First-principles data

When holes in monoclinic Ag2MgSiSe3S (space group Cm, no. 8) is calculated with r2SCAN + spin-orbit coupling, the highest power factor over relaxation time (300 K) is 12 ×10¹⁰ W/(m K² s), the highest power factor over relaxation time (600 K) is 27 ×10¹⁰ W/(m K² s) and the highest power factor over relaxation time (900 K) is 37 ×10¹⁰ W/(m K² s).
When electron transport in tetragonal niobium monoarsenide (space group I41md, no. 109) is calculated with HSE06 + spin-orbit coupling, the highest power factor over relaxation time (with a coefficient of at least 100 microvolt per K, 600 K) is 67 ×10¹⁰ W/(m K² s).
When electrons in KBrF4 (space group I4/mcm) is calculated with r2SCAN + spin-orbit coupling, the highest power factor over relaxation time (300 K) is 4.4 ×10¹⁰ W/(m K² s), the highest power factor over relaxation time (600 K) is 9.7 ×10¹⁰ W/(m K² s) and the highest power factor over relaxation time (900 K) is 12 ×10¹⁰ W/(m K² s).
We ran HSE06 + spin-orbit coupling on electrons in α-LiAlH4 (space group P21/c) and found that its highest power factor over relaxation time (with a coefficient of at least 100 microvolt per K, 300 K) is 12 ×10¹⁰ W/(m K² s).